## pyrite-type rhodium diselenide (space group Pa-3)
RPBE results
energy of formation: -0.28 eV/atom

## atokite (SnPd3)
optB86b-vdW results
energy of formation: -0.52 eV/atom

## CoB (cobalt monoboride) (space group Pnma)
vdW-DF2 results
energy of formation: -0.18 eV/atom

## livingstonite (HgSb4S8)
rev-vdW-DF2 results
energy of formation: -0.28 eV/atom